Computed values

We ran r²SCAN on Y2RhPd (#123) and found that its small-sphere absorption in water over the 400–700 nm range is 27 μm²/μm³ and its small-sphere absorption in water over the 700–1350 nm range is 6.7 μm²/μm³.
When Ca2YPd3 (#65) is calculated with r²SCAN, the small-sphere absorption in water over the 400–700 nm range is 37 μm²/μm³ and the small-sphere absorption in water over the 700–1350 nm range is 4.4 μm²/μm³.
When Mg3Rh4Al (#123) is calculated with r²SCAN, the small-sphere absorption in water over the 400–700 nm range is 24 μm²/μm³ and the small-sphere absorption in water over the 700–1350 nm range is 6.4 μm²/μm³.
When Y2Au3Al4Si2 (#65) is calculated with r²SCAN, the small-sphere absorption in water over the 400–700 nm range is 18 μm²/μm³ and the small-sphere absorption in water over the 700–1350 nm range is 5.6 μm²/μm³.
We ran r²SCAN on TiNi6Pd (#123) and found that its small-sphere absorption in water over the 400–700 nm range is 10 μm²/μm³ and its small-sphere absorption in water over the 700–1350 nm range is 3.2 μm²/μm³.
We ran r²SCAN on Rh2HfIn (#139) and found that its small-sphere absorption in water over the 400–700 nm range is 14 μm²/μm³ and its small-sphere absorption in water over the 700–1350 nm range is 4.2 μm²/μm³.
When PtAsO4 (#109) is calculated with r²SCAN, the small-sphere absorption in water over the 400–700 nm range is 22 μm²/μm³ and the small-sphere absorption in water over the 700–1350 nm range is 13 μm²/μm³.
We ran r²SCAN on TaNiZn (#51) and found that its small-sphere absorption in water over the 400–700 nm range is 11 μm²/μm³ and its small-sphere absorption in water over the 700–1350 nm range is 3.9 μm²/μm³.
When Y8Ge3TeSe4 (R-3m) is calculated with r²SCAN+rVV10, the small-sphere absorption in water over the 400–700 nm range is 16 μm²/μm³ and the small-sphere absorption in water over the 700–1350 nm range is 8.4 μm²/μm³.
When Sr6Sb3O2 (I4/mmm) is calculated with r²SCAN+rVV10, the small-sphere absorption in water over the 400–700 nm range is 3.7 μm²/μm³ and the small-sphere absorption in water over the 700–1350 nm range is 10 μm²/μm³.
When YRu2Ga2 (I4/mmm) is calculated with r²SCAN, the small-sphere absorption in water over the 400–700 nm range is 17 μm²/μm³ and the small-sphere absorption in water over the 700–1350 nm range is 4.8 μm²/μm³.
When Ta2Ni9Al (#123) is calculated with r²SCAN, the small-sphere absorption in water over the 400–700 nm range is 9.4 μm²/μm³ and the small-sphere absorption in water over the 700–1350 nm range is 2.2 μm²/μm³.